Simulation summary

Q: What does harmonic transition-state theory on r2SCAN+rVV10//rev-vdW-DF2 give for the reaction Ta(NH2)(Cp)* → TaCp(NH)* + H* on N-terminated ε-TaN(10-11) (remark: the same calculation in rev-vdW-DF2 missed its lab check on barriers; the barrier may be too low, as DFT didn't follow the whole path)?
A: The log10 kf(200 °C) in s⁻¹ is 8.9, the log10 kf(300 °C) in s⁻¹ is 9.6, the log10 kf(400 °C) in s⁻¹ is 10.1 and the log10 of the site-normalized backward rate constant in s⁻¹ at unit coverages, 300 °C is -0.8.

Q: What does r2SCAN on HSE06 geometries give for a Fe dopant on a Ga site adjacent to a P dopant on a N site (Fe_Ga–P_N) in gallium(III) nitride (charge -1, spin 2, about Cs symmetry, nucleus: Ga with 4 N at 1.91 to 1.96 Å, 3.14 Å from the atom with the most spin, mean of 2 alike)?
A: The ⁶⁹Ga quadrupole coupling constant is -11.7 MHz and the atomic spin population (Voronoi partitioning) is 0.009 electrons.

Task: estimate the r2SCAN ΔSCF on r2SCAN+rVV10 geometries result for a C atom (bonded to 3 H, and to Ti of the surface) of intact adsorbed CH3 on clean (100) surface of TiN (areal coverage of 0.86 per square nanometer) (remark: not checked against measurements).
Answer: initial-state C 1s binding energy shift (vs. C bound to 4 H in gaseous CH4, work function of the adsorbate-free surface added) -1.59 eV

Q: What does r²SCAN give for a single H atom inserted into amorphous Ta50Si20N30 (averaged over supercells, rate-determining saddle of the easiest path percolating through the periodic cell) (remark: a learned potential made the glass)?
A: The dNN of H is 1.72 Å and the H coordination number is 2.7.

Task: estimate the RPBE//rev-vdW-DF2 result for the surface reaction CH2CHCHCH2* + O* ⟶ CH2CHCHCH* + OH* on the Rh(100) slab.
Answer: Ea relative to separately adsorbed reactants 1.23 eV

Q: What does r²SCAN give for a Si dangling bond (backed by two N and one O) with added SH near the interface of Si4O5N2 on Si(001) (4.1 Å into the amorphous Si4O5N2 from interface 1) (remark: one site in one model; shallow levels aren't counted; a lower structure may be missing)?
A: The Fermi-level-independent charge state within the band gap of Si is 0.00 e.

Q: What does r2SCAN+rVV10 give for a 6-atom Ru nanocluster on the (101) face of α-cristobalite SiO2 carrying 2.4 Me3SiO groups/nm² and 2.4 OH groups/nm² (lowest-energy isomer identified, without surface reaction) (remark: this method missed its lab check; may include a change of the surface itself; an atom lies within the surface; rests on an intact structure that is metastable against reacting with the surface)?
A: The energy gain per atom on clustering of isolated adatoms (positive if clustering is favorable) is 2.69 eV, the adatom detachment energy (one atom, final state an isolated adatom) is 3.89 eV, the fragmentation energy, N → 4 + 2 atoms, both fragments adsorbed is 4.97 eV and the fragmentation energy, N → 3 + 3 atoms, both fragments adsorbed is 4.80 eV.

Task: estimate the PBEsol on r2SCAN geometries result for a Cr dopant on a Ta site (Cr_Ta) in N6Ta5 in P6_3/mcm (lowest-energy inequivalent site) (remark: not checked against measurements).
Answer: Cr impurity formation energy, referenced to bulk Cr and bulk Ta 1.07 eV

Task: estimate the r²SCAN result for tetragonal (P42/nmc) Hf0.5Zr0.5O2 with Mg on 6.25% of the cation sites and Ta on 12.5% of the cation sites (stress-free, one quasi-random Hf13Zr13Ta4Mg2O64 cell) (remark: the same calculation in r2SCAN+rVV10 missed its lab check; the tetragonal cell is distorted, and is tetragonal only on average).
Answer: mean strain-clamped static permittivity, electronic plus ionic 60.8, lowest principal clamped static permittivity ε^S 19.5, intermediate principal component of the static permittivity tensor (clamped) 54.3 and highest principal static relative permittivity at constant strain 108.7

Task: estimate the LAK on r2SCAN geometries result for a Ga atom (bonded to 4 O; 3.65 Å from the defect) at an O vacancy (charge +2; the missing O was bonded to 2 Ga and 1 Zn; nearest metals Ga at 1.9 Å, Zn at 2.0 Å, Ga at 2.7 Å, Ga at 3.3 Å and Zn at 3.4 Å) in amorphous Ga-Zn oxide (Ga:Zn = 1:1) (remark: such values missed their lab check; a learned potential made the glass).
Answer: ⁷¹Ga quadrupolar coupling constant C_Q -15.0 MHz

Task: estimate the ωB97M-V/SMD//B3LYP-D4 result for the aqueous cleavage of the Si-O bond of Si(OH)F2-OSiH3 (a cluster model of SiO2) by F⁻ (4 further explicit waters, etchant at 1 mol/L, associative path) (remark: this method missed its lab check; the vibrations don't confirm a saddle).
Answer: TS1 electronic energy relative to the free reactants (Si-F bond forms) -54.3 kJ/mol

Q: What does LC-ωPBE-D3(BJ)/SMD//B3LYP-D4 give for the aqueous cleavage of the Ge-O bond of Ge(OH)3-OGe(OH)3 (a cluster model of GeO2) by F⁻ (4 further explicit waters, etchant at 1 mol/L, an alternative to the lowest path found, associative path) (remark: this method missed its lab check)?
A: The largest free energy barrier at 25 °C measured from the reactants or any preceding minimum is 67.2 kJ/mol.